- ZrPI (P3m1, No. 156), 2D form, 2 layers: AM05 electron effective mass 0.57 m₀